amorphous In2O3 (in cells of 150 atoms) by DFT-r2SCAN (remark: a learned potential made the glass) -> percentage of O atoms with coordination number 3 24 %, percentage of O atoms with coordination number 4 75 %, percentage of O atoms with coordination number 5 1 %